Formula & System & Method & Remark & Result \\
\hline
bilayer of HfSSe (S-Hf-Se from the bottom) on GaSe sliding from AbbA BaC to AbbA CbA stacking & sites labeled bottom to top, uppercase for anions and lowercase for cations, strained to the same lattice parameter & DFT (LDA) & not checked against measurements & peak interlayer shear stress (out of AbbA CbA stacking) 412 MPa \\
bilayer of GaSe-type Ga2SSe (S-Ga-Ga-Se from the bottom) on GaSe sliding from AbbA BaaB to AbbA CbbC stacking & sites labeled bottom to top, uppercase for anions and lowercase for cations, strained to the same lattice parameter & DFT (LDA) & not checked against measurements & peak interlayer shear stress (out of AbbA CbbC stacking) 321 MPa \\